Computed values

BaO₃RhSr (space group C2/m), oxygen-site nitrogen (site 2 of 3), 1-in-18 replacement by vdW-DF2 -> near-Fermi-level density of states (DOS, window half-width ≈ 0.4 eV) 0.524 states/eV per atom
Cu2ZnAlTe4 (space group I-42m), Cl substituting for Te, 1 in 16 by GGA-PBEsol -> near-Fermi-level density of states (DOS, window half-width ≈ 0.4 eV) 0.376 states/eV per atom
Bi₂Na (space group Fd3̄m), bismuth-site tin, 1-in-16 replacement by GGA-PBEsol (remark: doubtful) -> near-Fermi-level density of states (DOS, window half-width ≈ 0.4 eV) 0.293 states/eV per atom
Pt₅Zn₃ (space group Cmmm), zinc-site mercury (next to 8 Pt and 4 Zn), 16.7% Hg substitution by optB86b-vdW -> near-Fermi-level density of states (DOS, window half-width ≈ 0.4 eV) 0.553 states/eV per atom
Hf₅Te₄ (space group I4/m), hafnium-site ruthenium (12-fold site), 1-in-15 replacement by vdW-DF-cx -> near-Fermi-level density of states (DOS, window half-width ≈ 0.4 eV) 0.634 states/eV per atom
iridium (Ir) (space group C2/m), neutral vacancy (site 1 of 2), cell size N_atoms = 27 by r²SCAN -> near-Fermi-level density of states (DOS, window half-width ≈ 0.4 eV) 1.040 states/eV per atom
Ca₂Ga₄InZn₃ (space group P4̄m2) by MGGAC -> near-Fermi-level density of states (DOS, window half-width ≈ 0.4 eV) 0.286 states/eV per atom
NbRhCo4 (space group F-43m), neutral N interstitial, 24-atom cell by HSE -> near-Fermi-level density of states (DOS, window half-width ≈ 0.4 eV) 0.313 states/eV per atom, degree of spin polarisation around E_F -20.77 %, net spin magnetisation per cell 30.55 μB, maximum local spin moment 2.167 μB
EuGaGe (space group P6₃/mmc), neutral vacant europium site (site 1 of 2), cell size N_atoms = 36 by r²SCAN -> near-Fermi-level density of states (DOS, window half-width ≈ 0.4 eV) 1.648 states/eV per atom, degree of spin polarisation around E_F 86.36 %, net spin magnetisation per cell 77.37 μB, maximum local spin moment 6.887 μB
CrMoV₂ (space group Fm3̄m), molybdenum-site niobium, 1-in-8 replacement by GGA-PBEsol -> near-Fermi-level density of states (DOS, window half-width ≈ 0.4 eV) 1.010 states/eV per atom
HfO₄Ti₃Zr₄ (space group P3m1) by r²SCAN -> near-Fermi-level density of states (DOS, window half-width ≈ 0.4 eV) 0.351 states/eV per atom, G_VRH 103.5 GPa, Young's modulus (Voigt–Reuss–Hill average) 260.2 GPa, elastic constant C11 321.5 GPa, elastic constant C12 89.59 GPa, elastic constant C13 116.7 GPa
Rh₃Ti (space group Pm3̄m), titanium-site aluminum, 1-in-8 replacement by r2SCAN+SOC -> near-Fermi-level density of states (DOS, window half-width ≈ 0.4 eV) 0.833 states/eV per atom
Ni₃P₄RuY₂ (space group P4̄m2) by HSE -> near-Fermi-level density of states (DOS, window half-width ≈ 0.4 eV) 0.290 states/eV per atom
Mo₂S₇SeV₂ (space group P1), molybdenum-site tungsten (next to 5 S and 1 Se), 1-in-4 replacement by GAM -> near-Fermi-level density of states (DOS, window half-width ≈ 0.4 eV) 0.560 states/eV per atom
GaSiTi₆ (space group P6̄m2) by r²SCAN -> near-Fermi-level density of states (DOS, window half-width ≈ 0.4 eV) 0.862 states/eV per atom
Al₃Au₄Sr₂Zn (space group C222), gold-site silver (site 1 of 3), 1-in-12 replacement by r²SCAN -> near-Fermi-level density of states (DOS, window half-width ≈ 0.4 eV) 0.463 states/eV per atom